First-principles data

Formula, Symmetry, Case, Theory, Remark, Arrhenius activation energy of the a-axis net-transport diffusion coefficient (not the tracer one) of Cu at 300 °C [eV], log10 of the mass-transport (non-tracer) diffusion coefficient of Cu along the a axis in cm²/s at 100 °C, log10 of the mass-transport (non-tracer) diffusion coefficient of Cu along the a axis in cm²/s at 300 °C, log10 of the mass-transport (non-tracer) diffusion coefficient of Cu along the a axis in cm²/s at 400 °C, "a-axis diffusion prefactor D0 for net transport of copper, not tracer [cm²/s]", "Va of D_Cu parallel to the a-axis (net-transport diffusivity, not tracer) [atomic volumes]"
CuAl, #12, "exact stoichiometry, axes chosen so that β = 125°", r²SCAN + transition-state theory with r²SCAN vibrations, this method missed its lab check on diffusion in compounds; leaves out a mechanism that could be faster; a lower path may exist, 1.86, -26.0, -17.2, -14.8, 0.2, 0.60